* shorted metal-ferroelectric-metal structure of Pca2_1 Hf0.5Zr0.5O2(001) with Ti-terminated TiN(111) as top and bottom electrodes, 8 cation planes thick, ordered alloy, rock-salt TiN strained to fit the film, abrupt single-domain model, polarization counted from cubic fluorite, with Ru in place of the metal of the electrode's first plane at its top interface, polarized away from the top interface, planes counted from the interface that the polarization points away from: r2SCAN+rVV10 (remark: not checked against measurements; the film became distorted at an interface) mean cation Bader charge in cation plane 7 2.54 e, mean cation Bader charge in cation plane 8 1.97 e
* wurtzite Al0.67Sc0.33N(0001) capacitor with short-circuited Pt(111) electrodes, 8 cation planes thick, ordered alloy with zigzag chains of the rarer cation, fcc Pt strained to fit the film, abrupt single-domain model, with Ta in place of the metal of the electrode's first plane at its top interface, polarized away from the top interface, planes counted from the interface that the polarization points away from: r2SCAN+rVV10 (remark: not checked against measurements; an electrode reconstructed) mean cation Bader charge in cation plane 7 2.23 e, mean cation Bader charge in cation plane 8 2.18 e